First-principles data

Within HSE06 hybrid DFT, LuZnPS (No. 186) is found to have a calculated band-gap energy of 1.73 eV.